We ran r2SCAN+rVV10 on polar orthorhombic (Pca21) ZrO2 with Sc on 12.5% of the cation sites and compensating vacancies on 3.12% of the O sites (stress-free, one quasi-random Zr28Sc4O62 cell, single domain, axis 1 the long one and 3 along the polarization as counted from fluorite) (remark: the polar phase is strongly distorted) and found that its C33 at fixed internal atomic coordinates is 433 GPa. When wurtzite AlN with Sb on 33.3% of the cation sites (stress-free, one quasi-random Al32Sb16N48 cell, single domain) is calculated with r2SCAN+rVV10 (remark: the gap is narrow, which makes responses unsure), the C33 at fixed internal atomic coordinates is 366 GPa. We ran r2SCAN+rVV10 on polar orthorhombic (Pca21) Hf0.5Zr0.5O2 with Al on 12.5% of the cation sites and Ta on 12.5% of the cation sites (stress-free, one quasi-random Hf12Zr12Al4Ta4O64 cell, single domain, axis 1 the long one and 3 along the polarization as counted from fluorite) and found that its C33 at fixed internal atomic coordinates is 457 GPa. When polar orthorhombic (Pca21) ZrO2 with Ce on 6.25% of the cation sites ((001) film at -3% biaxial strain, one quasi-random Zr30Ce2O64 cell, single domain, axis 1 the long one and 3 along the polarization as counted from fluorite) is calculated with r2SCAN+rVV10, the C33 at fixed internal atomic coordinates is 439 GPa.